DFT results

## tetragonal IrCu₄Al₅ (P4/m, no. 83)
PBEsol results
bulk modulus: 153 GPa

## hexagonal LiCuS (P-6m2, no. 187)
LDA results
bulk modulus: 67 GPa